r²SCAN+rVV10 predicts that (La, Al)-codoped Hf₀.₅Zr₀.₅O₂ in the antipolar Pbca structure (6.25% and 6.25% cation substitution, respectively, with compensating vacancies at 3.12% of O sites) (stress-free, Hf₁₄Zr₁₄La₂Al₂O₆₂ SQS supercell, one configuration) has an average QTAIM atomic charge of La of 2.14 e, an average QTAIM atomic charge of Hf of 2.72 e, an average QTAIM atomic charge of Zr of 2.68 e, an average QTAIM atomic charge of Al of 2.59 e and an average QTAIM atomic charge of O of -1.37 e.